Computed values

Calculations on SiH(CH3)3 on CH3-precovered Mo(110) (7.1 CH3/nm²) (periodic surface cell of 1.12 square nanometres) with rev-vdW-DF2 yield a C–Si bond length in the adsorbate of 1.88 Å and a Si–H bond length in the adsorbate of 1.50 Å.